ordered CuGaTe<sub>1.5</sub>S<sub>0.5</sub> (Pc) by r2SCAN+rVV10 => computed energy gap 0.98 eV
Cs<sub>2</sub>PoSe<sub>3</sub> (Cm) by an optimally tuned hybrid with spin-orbit coupling => computed energy gap 2.04 eV
KVOF<sub>4</sub> (P2<sub>1</sub>/c) by HSE06 => computed energy gap 5.39 eV
RbCd<sub>4</sub>As<sub>3</sub> (R-3m) by r2SCAN+rVV10 => computed energy gap 0.00 eV
KSrBi (P6<sub>3</sub>/mmc) by r2SCAN+rVV10 => computed energy gap 0.31 eV
Na<sub>4</sub>ZnPCl<sub>3</sub> (P4/nmm) by HSE06 => computed energy gap 2.03 eV
BaSn2I6 (P-31m) by DD-r2SCANH with spin-orbit coupling => computed energy gap 3.40 eV
LiSnBr<sub>3</sub> (Cm) by HSE06 => computed energy gap 3.15 eV
KScSeS (R-3m) by HSE06 => computed energy gap 2.41 eV
Li2In3 (C2/m) by r2SCAN => computed energy gap 0.00 eV
Bi<sub>2</sub>TeS<sub>2</sub> (P3m1) by HSE06 => computed energy gap 1.41 eV
Bi<sub>2</sub>CdTcO<sub>6</sub> (R3) by HSE06 => computed energy gap 2.44 eV
Hg<sub>3</sub>PtSe<sub>2</sub>F<sub>6</sub> (P-3m1) by r2SCAN+D4 => computed energy gap 1.74 eV
TlIF<sub>4</sub> (Immm) by HSE06 => computed energy gap 3.68 eV
wollastonite (CaSiO<sub>3</sub>) (P-1) by HSE06 => computed energy gap 6.65 eV
GeAs<sub>2</sub> (Pnma) by HSE06 => computed energy gap 0.53 eV; vs experiment: GeAs2 (orthorhombic GeAs2 type, Pbam): band gap = 1.06 eV